Q: What does r2SCAN+rVV10 give for orthorhombic Cu₃Sn (100) deposited on trigonal Te (101̄0) (remark: this method failed a lab check: work of separation)?
A: The work of separation is 0.895 J/m².

Task: estimate the GGA-PBEsol result for Hf2Ni (space group I4/mcm).
Answer: shear modulus 21 GPa and Young's modulus 61 GPa

Task: estimate the r2SCAN with hybrid band edges result for Ta₂Ti₂O₉ deposited on GaN (remark: a learned potential made the glass; this method failed a lab check: barrier for electrons).
Answer: electron barrier 0.936 eV

Task: estimate the r2SCAN+rVV10 result for cubic NaCl (110) deposited on cubic La₂Hf₂O₇ (110).
Answer: work of separation 0.556 J/m², shortest distance across 2.28 Å and interface dipole 0.521 eV

Q: What does r2SCAN+rVV10 give for hexagonal Ta₄AlC₃ (0001) deposited on rhombohedral Al₂O₃ (0001) (remark: this method failed a lab check: work of separation)?
A: The work of separation is 1.41 J/m².

Q: What does r2SCAN+rVV10 with HSE06 band edges give for the rock-salt LiF (100)/MoSi2-type OsAl₂ (001) heterojunction?
A: The valence offset (film less substrate) is -6.92 eV and the conduction offset (film less substrate) is 3.90 eV.

Task: estimate the r2SCAN+rVV10 result for cubic ZnSe (110) deposited on cubic CdTe (110).
Answer: work of separation 0.149 J/m², shortest distance across 2.74 Å and interface dipole 0.238 eV

Q: What does GGA-PBEsol give for HfZr₄Ta₂Nb₃Al₃₀ (space group I4mm, No. 107)?
A: The bulk modulus is 121 GPa.

Task: estimate the r2SCAN+rVV10 with HSE06 band edges result for monoclinic HfO₂ (101̄) with a cementite-type Cr₃C (001) overlayer (remark: this method failed a lab check: a barrier's change between two metals on one substrate).
Answer: electron barrier 1.62 eV and hole barrier 4.05 eV

Task: estimate the r2SCAN+rVV10 with HSE06 band edges result for the cubic BaZrO₃ (110)/tetragonal CuInSe₂ (110) heterojunction.
Answer: valence offset (film less substrate) -2.55 eV and conduction offset (film less substrate) 1.39 eV

Task: estimate the r2SCAN+rVV10 result for TiO₂ (101) [I4₁/amd] deposited on zinc-blende ZnTe (110).
Answer: work of separation 0.222 J/m², shortest distance across 2.69 Å and interface dipole 0.124 eV

Task: estimate the r2SCAN+rVV10 result for hexagonal WC (101̄0) deposited on orthorhombic InGaN₂ (100) [wurtzite (11-20)].
Answer: shortest distance across 1.51 Å and interface dipole 1.11 eV

Q: What does r2SCAN+rVV10 give for P-6m2 WN(10-10) on R-3c Al2O3(11-23), fit 4?
A: The shortest distance across is 1.99 Å and the interface dipole is -0.589 eV.

Task: estimate the r²SCAN result for Pd₄InSn(130) surface (space group Pmc2₁, No. 26).
Answer: work function 4.68 eV

Task: estimate the r²SCAN result for CoSi₂ deposited on InAs (001).
Answer: interface energy 1.87 J/m²

Q: What does r2SCAN+rVV10 give for hexagonal Mg (101̄1) deposited on orthorhombic TiGe₂ (111)?
A: The work of separation is 1.66 J/m², the shortest distance across is 2.51 Å and the contact potential is -0.566 eV.